According to DFT (r2SCAN), an In atom (bonded to 6 O; 3.39 Å from the defect) at interstitial H (charge +1; as a hydroxyl; nearest metals Ga at 2.3 Å, Ga at 2.5 Å, Ga at 2.5 Å, Ga at 2.7 Å and Ga at 3.2 Å) in amorphous In-Ga oxide (In:Ga = 1:5) (remark: such values missed their lab check, which had only other elements; a learned potential made the glass) has a ¹¹⁵In quadrupolar coupling constant C_Q of 216 MHz and an asymmetry parameter of the nuclear quadrupole interaction of 0.85.
At the HSE06 on r²SCAN geometries level, an In atom (bonded to 6 O; 3.63 Å from the defect) at an O vacancy holding one H (charge +1; as H on metal; the missing O was bonded to 3 In and 1 Zn; nearest metals Zn at 1.9 Å, In at 2.1 Å, In at 2.2 Å, In at 2.8 Å and Zn at 3.0 Å) in amorphous In-Ga-Zn-O (In:Ga:Zn = 5:1:3) (remark: such values missed their lab check, which had only other elements; a learned potential made the glass) shows a ¹¹⁵In quadrupolar coupling constant C_Q of -222 MHz.
According to LAK on r²SCAN geometries, an In atom (neighbours O at 2.08, 2.11, 2.17, 2.25 and 2.35 Å; H at 1.81 Å; nearest metal Zn at 3.03 Å; 1.81 Å from the defect) at interstitial H (charge -1; as H on metal; nearest metals In at 1.8 Å, In at 1.8 Å, In at 3.2 Å, In at 3.5 Å and In at 3.6 Å) in amorphous oxide of In and Zn in the atomic ratio 2:1 (remark: such values missed their lab check, which had only other elements; a learned potential made the glass; usually not the lowest form at this charge; includes a lasting rearrangement of the glass; the sign means little, as η is near 1) has a ¹¹⁵In quadrupolar coupling constant C_Q of 161 MHz and an asymmetry parameter of the nuclear quadrupole interaction of 0.94.
At the r²SCAN with semicore states level, an In atom (bonded to 5 O at 2.09 to 2.16 Å) (the lower in coupling of 2 such) in amorphous oxide of In and Zn in the atomic ratio 5:1 (quenched structure 4, no defects) (remark: such values missed their lab check, which had only other elements; a learned potential made the glass) shows a ¹¹⁵In quadrupolar coupling constant C_Q of -206 MHz.
According to LAK on r²SCAN geometries, an In atom (bonded to 7 O; to 6 O without the defect; 3.79 Å from the defect) at an O vacancy holding one H (charge -1; as H on metal; the missing O was bonded to 1 In and 2 Ga; nearest metals Ga at 1.6 Å, In at 1.7 Å, Ga at 2.1 Å, Ga at 3.2 Å and Ga at 3.8 Å) in amorphous In-Ga oxide (In:Ga = 1:2) (remark: such values missed their lab check, which had only other elements; a learned potential made the glass; metals trap two of the electrons, and in HSE06 such forms are almost never as stable as charge +1) has a ¹¹⁵In quadrupolar coupling constant C_Q of 232 MHz.
At the HSE06 on r²SCAN geometries level, an In atom (bonded to 5 O; 3.74 Å from the defect) at interstitial H (charge -1; as H on metal; nearest metals Ga at 1.6 Å, Zn at 2.4 Å, Ga at 2.8 Å, Zn at 2.9 Å and Ga at 3.0 Å) in amorphous In-Ga-Zn-O (In:Ga:Zn = 1:4:1) (remark: such values missed their lab check, which had only other elements; a learned potential made the glass; usually not the lowest form at this charge) shows a ¹¹⁵In quadrupolar coupling constant C_Q of -286 MHz.
At the HSE06 on r²SCAN geometries level, an In atom (bonded to 6 O; 2.74 Å from the defect) at interstitial H (charge -1; as H on metal; nearest metals In at 1.9 Å, In at 2.7 Å, In at 2.9 Å, In at 3.1 Å and In at 3.2 Å) in amorphous In2O3 (remark: such values missed their lab check, which had only other elements; a learned potential made the glass; usually not the lowest form at this charge) shows a ¹¹⁵In quadrupolar coupling constant C_Q of 215 MHz.
According to LAK on r²SCAN geometries, an In atom (bonded to 5 O; to 6 O without the defect; 2.25 Å from the defect) at an O vacancy holding two H (charge +2; as one H on metal and a hydroxyl; the missing O was bonded to 3 In and 1 Zn; nearest metals Zn at 1.9 Å, In at 2.1 Å, In at 2.2 Å, Ga at 3.7 Å and In at 3.8 Å) in amorphous In-Ga-Zn-O (In:Ga:Zn = 2:1:2) (remark: such values missed their lab check, which had only other elements; a learned potential made the glass) has a ¹¹⁵In quadrupolar coupling constant C_Q of 191 MHz.